We ran r2SCAN+D3(BJ) on a (11-20) slab of CeSrN2 (R-3m) (10.8 Å film) and found that its EA is 1.3 eV.
When a (10-10) slab of Ag5Se (P-62m) (8.7 Å film) is calculated with HSE06 (remark: doubtful: it includes the strain energy of another functional's geometry), the E_surf is 0.6 J/m2.
When a (110) surface slab of PtTa (about 9 Å thick ({11-22} on the underlying hexagonal axes), with Pd for the outermost Pt) is calculated with SOGGA, the work function is 4.3 eV.
When Li on the Al site (next to 7 Al and 5 Mn) in gamma2-Al8Mn5 (1 in 16) is calculated with PBEsol (remark: doubtful: the cells may be in different spin or electronic states, so their differences needn't come from the stated change), the spin polarisation of the electronic states near the Fermi level is -16.71 %, the total magnetization of the cell is 4.304 μ_B and the maximum local spin moment is 1.364 μ_B.
When the (11-20) surface of CrIr (P-6m2) (4.0 Å film) is calculated with r2SCAN (remark: doubtful: the cells may be in different spin or electronic states, so their differences needn't come from the stated change), the magnetic moment is 2.1 Bohr magnetons per atom.
When the (10-10) surface of CrPdP (P-62m) (21.9 Å film) is calculated with HISS, the magnetic moment is 1.1 Bohr magnetons per atom.
When Ga12AgY3 (P4/mmm) is calculated with r2SCAN, the a is 4.194 angstrom and the cell parameter along the c axis is 17.11 angstrom.
When La8SiSb5Bi2 (Ibam) (close pair) is calculated with HSE06 (remark: doubtful: it includes the strain energy of another functional's geometry), the pair interaction energy (negative = attractive) is 0.009 eV.